Simulation summary

Task: estimate the PBE+D3(BJ) result for a neutral Ta vacancy (VTa) (site 1 of 2) in 4Hb-tantalum(IV) selenide (space group P6<sub>3</sub>/mmc, #194) (supercell of 36 atoms).
Answer: electronic density of states near the Fermi level (within about 0.4 eV) 0.588 states/eV per atom

Task: estimate the DFT-PBE result for a neutral O interstitial in HgBa2CuO4 (space group P4/mmm) (32-atom cell) (remark: doubtful).
Answer: electronic density of states near the Fermi level (within about 0.4 eV) 0.335 states/eV per atom

Q: What does DFT-r2SCAN give for As substituting for Te in SnTe2 (space group Pa-3) (1 in 16)?
A: The electronic density of states near the Fermi level (within about 0.4 eV) is 0.254 states/eV per atom.

Q: What does WC give for beta-cobalt monoaluminide (remark: doubtful)?
A: The electronic density of states near the Fermi level (within about 0.4 eV) is 0.436 states/eV per atom.

Q: What does DFT-r2SCAN give for a neutral Li vacancy (VLi) (13-fold site) in Li<sub>15</sub>Si<sub>4</sub> (space group I-43d, #220) (supercell of 38 atoms) (remark: doubtful)?
A: The electronic density of states near the Fermi level (within about 0.4 eV) is 0.288 states/eV per atom.

Task: estimate the r²SCAN+rVV10 result for neutral antisite Se on the Mo sublattice (SeMo) in TiMoSe<sub>2</sub>Te<sub>2</sub> (space group P3m1, #156) (supercell of 24 atoms).
Answer: electronic density of states near the Fermi level (within about 0.4 eV) 0.520 states/eV per atom

Task: estimate the DFT-r2SCAN result for Si-site Ge (GeSi) (next to 2 Si, 3 Ti and 4 Zr) in ZrTiSi<sub>2</sub> (space group Pmn2<sub>1</sub>, #31) (sublattice concentration 1/16).
Answer: electronic density of states near the Fermi level (within about 0.4 eV) 0.339 states/eV per atom

Q: What does DFT-r2SCAN give for neutral antisite Hf on the Ta sublattice (HfTa) (site 1 of 2) in HfTa<sub>2</sub>ZrSi<sub>4</sub> (space group Pmm2, #25) (supercell of 32 atoms)?
A: The electronic density of states near the Fermi level (within about 0.4 eV) is 0.434 states/eV per atom.

Task: estimate the DFT-PBEsol result for SrBaRhO4 (space group I4mm).
Answer: electronic density of states near the Fermi level (within about 0.4 eV) 0.528 states/eV per atom

Q: What does GFN1-xTB (tight binding) give for a neutral Si vacancy (VSi) (next to 3 C) in CSi<sub>3</sub> (space group P3m1, #156) (supercell of 36 atoms)?
A: The electronic density of states near the Fermi level (within about 0.4 eV) is 0.256 states/eV per atom.

Task: estimate the r²SCAN+rVV10 result for N-site Se (SeN) (site 2 of 4) in TaNbN<sub>2</sub> (space group Pmm2, #25) (sublattice concentration 1/12).
Answer: electronic density of states near the Fermi level (within about 0.4 eV) 0.107 states/eV per atom

Task: estimate the DFT (LDA) result for a neutral Mn-on-V antisite in MnVO4 (space group Cmmm) (24-atom cell).
Answer: electronic density of states near the Fermi level (within about 0.4 eV) 0.481 states/eV per atom, electron spin polarization in an energy window around E<sub>F</sub> -20.83 %, M<sub>tot</sub> per cell 14.36 μB and highest spin moment of any atom 2.466 μB

Q: What does DFT-r2SCAN give for Se-site S (SSe) (5-fold site) in wilkmanite (trinickel tetraselenide) (space group C2/m, #12) (6.25% S doping)?
A: The electronic density of states near the Fermi level (within about 0.4 eV) is 0.611 states/eV per atom.

Task: estimate the revPBE result for Zr-site Ti (Ti<sub>Zr</sub>) in HfZrVN<sub>3</sub> (space group P-3m1, #164) (16.7% Ti doping) (remark: doubtful: the cells may differ in a second way, such as a distortion that only some of them made, so their differences needn't come from the stated change).
Answer: electronic density of states near the Fermi level (within about 0.4 eV) 0.470 states/eV per atom

Q: What does r²SCAN+rVV10 give for a Sb-for-Se substitution (site 2 of 4) in HfMoSe4 (hafnium molybdenum selenide) (space group P-3m1, No. 164) (dopant: Sb, 12.5%)?
A: The electronic density of states near the Fermi level (within about 0.4 eV) is 0.202 states/eV per atom.

Task: estimate the DFT-PBE result for NbSi2C3 (space group P3m1).
Answer: electronic density of states near the Fermi level (within about 0.4 eV) 0.367 states/eV per atom

Task: estimate the revTPSS result for C-site N (NC) (site 4 of 8) in Mo<sub>3</sub>Si<sub>5</sub>C<sub>8</sub> (space group P3m1, #156) (12.5% N doping).
Answer: electronic density of states near the Fermi level (within about 0.4 eV) 0.419 states/eV per atom

Q: What does DFT-PBEsol give for Ge-site Sn (SnGe) (next to 1 Ge, 4 Si and 5 W) in WGeSi (space group Amm2, #38) (12.5% Sn doping)?
A: The electronic density of states near the Fermi level (within about 0.4 eV) is 0.216 states/eV per atom.

Task: estimate the DFT (LDA) result for PbCdTe<sub>2</sub> (space group R-3m, #166).
Answer: electronic density of states near the Fermi level (within about 0.4 eV) 0.163 states/eV per atom

Task: estimate the DFT-r2SCAN result for neutral antisite N on the C sublattice (NC) in TiW<sub>2</sub>CN<sub>2</sub> (space group P-6m2, #187) (supercell of 24 atoms).
Answer: electronic density of states near the Fermi level (within about 0.4 eV) 0.176 states/eV per atom

Q: What does GFN1-xTB (tight binding) give for a neutral S vacancy (VS) (site 6 of 8) in NbWMo<sub>2</sub>S<sub>8</sub> (space group P1, #1) (supercell of 24 atoms)?
A: The electronic density of states near the Fermi level (within about 0.4 eV) is 0.254 states/eV per atom.

Q: What does DFT-r2SCAN give for In<sub>4</sub>PAsSb<sub>2</sub> (space group R3m, #160) (at a (0001) biaxial strain of -0.5%)?
A: The electronic density of states near the Fermi level (within about 0.4 eV) is 0.046 states/eV per atom.

Q: What does DFT-PBEsol give for TiVS<sub>2</sub>Se<sub>2</sub> (space group P3m1, #156)?
A: The electronic density of states near the Fermi level (within about 0.4 eV) is 0.478 states/eV per atom, the electron spin polarization in an energy window around E<sub>F</sub> is -7.86 % and the highest spin moment of any atom is 0.798 μB.

Task: estimate the DFT-PBE result for a neutral Se vacancy (VSe) (site 2 of 3) in TaMoSe<sub>3</sub>Te (space group P3m1, #156) (supercell of 24 atoms) (remark: doubtful: the average over energy may be far from the value at the Fermi level itself, and can even change the other way).
Answer: electronic density of states near the Fermi level (within about 0.4 eV) 0.498 states/eV per atom